Formula  Space group  System  Method  Remark  Electron affinity χ [eV]  lab value
LiLuTe2(11-20) surface  #164  thickness t = 8.4 Å  r2SCAN  -  3.48  -
Cd3Se2Te(010) surface  #9  thickness t = 7.6 Å  HISS  -  3.89  -
dilithium peroxide(010) surface  #62  thickness t = 9.8 Å  PBEsol  -  2.98  -
wolframite-type nickel(II) molybdate(001) surface  -  thickness t = 9.7 Å  LDA  not the ground state  6.62  -
KZnSb(11-20) surface  #194  thickness t = 6.7 Å  HSE06  -  2.85  -
Ca3Ga2O6  I4/mmm  (101) surface, 3.7 Å film  r2SCAN+D3(BJ)-ATM  -  3.10  -
ordered InGaS1.5Se1.5(100) surface  #5  thickness t = 9.5 Å  HSE06  -  4.78  -
ordered Ga0.4Al0.6P0.2As0.8(11-20) surface  #160  thickness t = 4.0 Å  SCAN+rVV10  -  3.68  -
IrBiS(100) surface  #29  thickness t = 6.1 Å  MVS  -  4.22  -
Ca4GeS5(100) surface  #79  thickness t = 13.3 Å  HLE16  -  2.53  -
ordered Mg0.4Cd0.6S(11-20) surface  #166  thickness t = 3.8 Å  HSE06  -  3.78  -
NaIBr2(11-20) surface  #194  thickness t = 9.2 Å  PBEsol  -  4.53  -
InGa2Te3  #8  sheet, thickness 1 layer  HLE16  -  4.61  -
RbNbS3(010) surface  #36  thickness t = 6.1 Å  HSE06  -  4.29  -
CaZnP(110) surface  #12  thickness t = 3.7 Å  AM05  -  2.82  -
Rh2O3(II)-type gallia(010) surface  -  thickness t = 7.5 Å  LDA  -  5.90  Ga2O3 (C2/m): electron affinity = 4 eV